Calculated properties

formula; symmetry; case; theory; remark; formation energy per atom [eV atom⁻¹]
Hf3Zr2; C2/m; -; PET-OMat-S (machine-learned potential); -; 0.0
SnSi4C5; R3m; -; PBE+D3(BJ); doubtful: it includes the strain energy of another functional's geometry; 0.0
Sr2ZrTiO6; P4mm; -; DFT-PBEsol; -; -3.3
InBiPCl; R3m; 2D sheet, 1-layer slab; r²SCAN+D3(BJ); doubtful: it includes the strain energy of another functional's geometry; -0.3
WTiTe2Se2; -; 2D sheet; DFT-PBEsol; -; -0.5
Zr2TaNb2N5; Imm2; -; SCAN; doubtful: it includes the strain energy of another functional's geometry; -1.4
Sc4InGa3N8; P2/m; -; rev-vdW-DF2; doubtful: it includes the strain energy of another functional's geometry; -1.0
LaPd3Pt2; P6/mmm; -; DFT-PBEsol; -; -0.6
TiMo3CN; Imm2; -; PET-OMAD-S (machine-learned potential); -; -0.5
NbSeTe; P63mc; -; MACE-MPA-0 (machine-learned potential); doubtful: it includes the strain energy of another functional's geometry; -0.7
3R-MoSSe; -; -; DFT-r2SCAN; doubtful: it includes the strain energy of another functional's geometry; -0.9
BeAlGaO4; P21/m; -; DFT-r2SCAN; -; -2.7
GaAl4As5; I-4; -; DFT-PBEsol; -; -0.4
Sb2SSeI2; Pmc21; 2D sheet, 1-layer slab; PBE+D3(BJ); -; -0.4
InBP2; P3m1; -; DFT-PBE; doubtful: it includes the strain energy of another functional's geometry; 0.2
WMo3S4Te4; Pm; -; optB88-vdW; -; -0.5